Calculated properties

| Compound | System | Functional | Remark | Result |
|---|---|---|---|---|
| trigonal YOF | Cu interstitial (Cu_i) | DD-RSH-CAM | a lower state may be missing; the carriers may be the host's own; a charge may not be stable; a further charge may be stable; this method missed its lab check | highest stable charge 3 e |
| Pt(111) with one Pt atom 4.6 Å below the surface replaced by F | - | r2SCAN+rVV10 on rescaled rev-vdW-DF2 geometries | the same calculation in rev-vdW-DF2 missed its lab check on pure metals | substitution energy (F taken from gaseous HF minus ½ H2, Pt returned to solid Pt) 2.86 eV |